Computed values

- NiFeVSi (F4̄3m, No. 216): r2SCAN imaginary dielectric function ε2 (interband only) at 3 eV 21, imaginary dielectric function ε2 (interband only) at 5 eV 10
- AuPd₅Fe₄ (P4/mmm, No. 123): r2SCAN imaginary dielectric function ε2 (interband only) at 0.5 eV 47, imaginary dielectric function ε2 (interband only) at 0.75 eV 29, imaginary dielectric function ε2 (interband only) at 1 eV 24, imaginary dielectric function ε2 (interband only) at 1.25 eV 24, imaginary dielectric function ε2 (interband only) at 1.5 eV 24, imaginary dielectric function ε2 (interband only) at 2 eV 20
- Ba2PtAgZn (P21/m): r2SCAN imaginary dielectric function ε2 (interband only) at 0.5 eV 52, imaginary dielectric function ε2 (interband only) at 0.75 eV 37, imaginary dielectric function ε2 (interband only) at 1 eV 27, imaginary dielectric function ε2 (interband only) at 1.25 eV 19, imaginary dielectric function ε2 (interband only) at 1.5 eV 19, imaginary dielectric function ε2 (interband only) at 2 eV 10
- Ir₄ZrY₂Ge₃ (P4̄m2, No. 115): r2SCAN imaginary dielectric function ε2 (interband only) at 3 eV 16, imaginary dielectric function ε2 (interband only) at 5 eV 11
- In₂Au₂Ba (I4/mmm, No. 139): r2SCAN imaginary dielectric function ε2 (interband only) at 0.5 eV 31, imaginary dielectric function ε2 (interband only) at 0.75 eV 20, imaginary dielectric function ε2 (interband only) at 1 eV 18, imaginary dielectric function ε2 (interband only) at 1.25 eV 28, imaginary dielectric function ε2 (interband only) at 1.5 eV 30, imaginary dielectric function ε2 (interband only) at 2 eV 15
- Pt3Au2In8 (Cmmm): r2SCAN imaginary dielectric function ε2 (interband only) at 0.5 eV 84, imaginary dielectric function ε2 (interband only) at 0.75 eV 58, imaginary dielectric function ε2 (interband only) at 1 eV 42, imaginary dielectric function ε2 (interband only) at 1.25 eV 28, imaginary dielectric function ε2 (interband only) at 1.5 eV 22, imaginary dielectric function ε2 (interband only) at 2 eV 20
- TaSeS2 (Pnma): r2SCAN imaginary dielectric function ε2 (interband only) at 0.5 eV 13, imaginary dielectric function ε2 (interband only) at 0.75 eV 7.4, imaginary dielectric function ε2 (interband only) at 1 eV 9.0, imaginary dielectric function ε2 (interband only) at 1.25 eV 9.3, imaginary dielectric function ε2 (interband only) at 1.5 eV 5.3, imaginary dielectric function ε2 (interband only) at 2 eV 4.6
- RuCuAl (Cmmm): r2SCAN imaginary dielectric function ε2 (interband only) at 3 eV 12, imaginary dielectric function ε2 (interband only) at 5 eV 5.8
- PdBa₂ (P6₃mc, No. 186): r2SCAN+rVV10 imaginary dielectric function ε2 (interband only) at 3 eV 6.3, imaginary dielectric function ε2 (interband only) at 5 eV 2.5
- PtFe₂MnN (P4/mmm, No. 123): r2SCAN imaginary dielectric function ε2 (interband only) at 0.5 eV 43, imaginary dielectric function ε2 (interband only) at 0.75 eV 28, imaginary dielectric function ε2 (interband only) at 1 eV 27, imaginary dielectric function ε2 (interband only) at 1.25 eV 23, imaginary dielectric function ε2 (interband only) at 1.5 eV 20, imaginary dielectric function ε2 (interband only) at 2 eV 16
- ErIr3B2 (P6/mmm): r2SCAN imaginary dielectric function ε2 (interband only) at 0.5 eV 60, imaginary dielectric function ε2 (interband only) at 0.75 eV 39, imaginary dielectric function ε2 (interband only) at 1 eV 24, imaginary dielectric function ε2 (interband only) at 1.25 eV 20, imaginary dielectric function ε2 (interband only) at 1.5 eV 19, imaginary dielectric function ε2 (interband only) at 2 eV 17
- Ga₈Cu₄Ca (I4/mmm, No. 139): r2SCAN imaginary dielectric function ε2 (interband only) at 0.5 eV 104, imaginary dielectric function ε2 (interband only) at 0.75 eV 72, imaginary dielectric function ε2 (interband only) at 1 eV 62, imaginary dielectric function ε2 (interband only) at 1.25 eV 63, imaginary dielectric function ε2 (interband only) at 1.5 eV 58, imaginary dielectric function ε2 (interband only) at 2 eV 32
- In₅IrYb (P4/mmm, No. 123): r2SCAN imaginary dielectric function ε2 (interband only) at 3 eV 13, imaginary dielectric function ε2 (interband only) at 5 eV 6.7
- AlMg₅Sc₂ (Amm2, No. 38): r2SCAN imaginary dielectric function ε2 (interband only) at 0.5 eV 72, imaginary dielectric function ε2 (interband only) at 0.75 eV 48, imaginary dielectric function ε2 (interband only) at 1 eV 38, imaginary dielectric function ε2 (interband only) at 1.25 eV 32, imaginary dielectric function ε2 (interband only) at 1.5 eV 29, imaginary dielectric function ε2 (interband only) at 2 eV 18
- SnRhHf (P6̄2c, No. 190): r2SCAN imaginary dielectric function ε2 (interband only) at 3 eV 16, imaginary dielectric function ε2 (interband only) at 5 eV 12
- Sn₄IrLi (I4/mcm, No. 140): r2SCAN imaginary dielectric function ε2 (interband only) at 0.5 eV 24, imaginary dielectric function ε2 (interband only) at 0.75 eV 19, imaginary dielectric function ε2 (interband only) at 1 eV 24, imaginary dielectric function ε2 (interband only) at 1.25 eV 35, imaginary dielectric function ε2 (interband only) at 1.5 eV 39, imaginary dielectric function ε2 (interband only) at 2 eV 28
- InNi₂Sr₂ (C2/c, No. 15): r2SCAN imaginary dielectric function ε2 (interband only) at 3 eV 9.0, imaginary dielectric function ε2 (interband only) at 5 eV 2.9
- IrNi₂Cr (I4̄m2, No. 119): r2SCAN imaginary dielectric function ε2 (interband only) at 3 eV 23, imaginary dielectric function ε2 (interband only) at 5 eV 6.5
- AlZn₂Pt₂RhZr₃ (Amm2, No. 38): r2SCAN imaginary dielectric function ε2 (interband only) at 0.5 eV 97, imaginary dielectric function ε2 (interband only) at 0.75 eV 44, imaginary dielectric function ε2 (interband only) at 1 eV 24, imaginary dielectric function ε2 (interband only) at 1.25 eV 17, imaginary dielectric function ε2 (interband only) at 1.5 eV 17, imaginary dielectric function ε2 (interband only) at 2 eV 26
- AuBa₃N (P2₁/m, No. 11): r2SCAN+rVV10 imaginary dielectric function ε2 (interband only) at 0.5 eV 34, imaginary dielectric function ε2 (interband only) at 0.75 eV 19, imaginary dielectric function ε2 (interband only) at 1 eV 11, imaginary dielectric function ε2 (interband only) at 1.25 eV 8.8, imaginary dielectric function ε2 (interband only) at 1.5 eV 8.0, imaginary dielectric function ε2 (interband only) at 2 eV 7.1
- Al₃RhLa₃Si₂ (P6̄2m, No. 189): r2SCAN imaginary dielectric function ε2 (interband only) at 3 eV 19, imaginary dielectric function ε2 (interband only) at 5 eV 8.0
- Al₄Ni₂Fe (R3̄m, No. 166): r2SCAN imaginary dielectric function ε2 (interband only) at 3 eV 9.5, imaginary dielectric function ε2 (interband only) at 5 eV 10
- AlPt₆Sc₅ (Immm, No. 71): r2SCAN imaginary dielectric function ε2 (interband only) at 3 eV 4.5, imaginary dielectric function ε2 (interband only) at 5 eV 16
- AgRu₃Sc₄ (P4/mmm, No. 123): r2SCAN imaginary dielectric function ε2 (interband only) at 3 eV 13, imaginary dielectric function ε2 (interband only) at 5 eV 11